Simulation summary

With r2SCAN+rVV10 on rev-vdW-DF2 geometries, we obtain for an ordered monolayer of the carboxylic acid C9H18O2 (R-COOH → RCOO* + ½ H2, R = octyl) on theta-TaN(0001) terminated by Ta (packing density 4.48 molecules/nm², 1 per supercell) (remark: not checked against measurements) a work function of the uncoated surface of 5.25 eV.
With rev-vdW-DF2//r2SCAN+rVV10, we obtain for the reaction O(surface) + 2 HBr(g) → 2 Br(surface) + H2O(g) on initially bare amorphous Al2O3, after replacing 0.9 O per nm² by 2 Br each (1.11 nm² cell) (remark: not checked against measurements; a rebuilt layer, which a real surface needn't reach; one patch of a glass that a learned potential made) a mean reaction energy (from zero up to this coverage) of -1.99 eV.
Calculations on an O atom (bonded to 1 Ga and 2 Zn; 2.96 Å from the defect) at interstitial H (charge -1; as a hydroxyl; nearest metals Ga at 2.4 Å, Zn at 2.5 Å, Ga at 2.7 Å, Zn at 2.8 Å and Ga at 2.9 Å) in amorphous Ga-Zn oxide (Ga:Zn = 2:1) with r²SCAN (remark: such values missed their lab check; a learned potential made the glass; metals trap two of the electrons; includes a lasting rearrangement of the glass) yield a quadrupole coupling C_Q of ¹⁷O of 5.49 MHz and a field-gradient asymmetry η of 0.16.
Calculations on amorphous Ni48Al12C40 (a-Ni48Al12C40) (prepared by melt quenching, static atoms) with PBEsol + Kubo-Greenwood (remark: the same calculation in r2SCAN missed its lab check on glasses; some light atoms bonded to each other; not fully relaxed; a learned potential made the glass) yield a residual resistivity of 230 μΩ cm.
Calculations on an O atom (neighbours In at 2.16 Å (which has 5 O), In at 2.18 Å (5 O), Zn at 2.22 Å (5 O), In at 2.29 Å (6 O); 2.15 Å from the defect) at an O vacancy (charge +2; the missing O was bonded to 2 In and 1 Zn; nearest metals Zn at 1.7 Å, In at 2.5 Å, In at 2.6 Å, In at 3.4 Å and In at 3.5 Å) in amorphous In-Ga-Zn-O (In:Ga:Zn = 10:1:1) with HSE06 ΔSCF on r2SCAN geometries (remark: not checked against measurements; a learned potential made the glass; without the cell's charged background, about 0.2 eV higher per unit of positive charge) yield a core-level O 1s binding-energy shift (relative to its element's mean in the defect-free film) of 0.47 eV.
With rev-vdW-DF2, we obtain for CH3I adsorbed on Al-terminated D023-ZrAl3(110) (remark: this method missed its lab check on binding energies) a harmonic free energy of adsorption at 10 Pa (200 °C) of 0.58 eV, a harmonic free energy of adsorption at 10 Pa (300 °C) of 0.79 eV and a harmonic free energy of adsorption at 10 Pa (400 °C) of 1.00 eV.
Calculations on the band of the antisymmetric deformation of CH3 bonded to In (4 modes per cell) at the reacting site after the step O-SiMe3* + InMe3 → O-InMe2* + SiMe4 (earlier: SiMe3(NMe2) binds at O-H and loses NMe2 as HNMe2) on α-cristobalite SiO2(101) surface with 4.9 single silanol groups per nm² (cell area 1.6 nm²) with rev-vdW-DF2 (remark: such values missed their lab check in r2SCAN+rVV10; the product may have lower forms) yield a harmonic wavenumber (intensity-weighted mean) of 1404 cm-1.
With ωB97M-V//ωB97X-D3(BJ), we obtain for gaseous IrCp(vtms) (name: (cyclopentadienyl)(vinyltrimethylsilane)iridium) a change in the cation's energy on relaxing from the neutral's geometry of -0.29 eV.